{"compound": "Si(100)-(2×1) passivated with one Cl per dimer atom (two per dimer)", "system": "etch step (*Si)2(*SiCl)Si• + HBr(g) → (*Si)2(*SiCl)SiBr + H(g) (the dangling bond taking Br from HBr), simulation cell with a 1.18 nm² cross-section parallel to the surface", "method": "r²SCAN+rVV10", "Si-Br distance of the newly formed bond in the product [Å]": 2.22}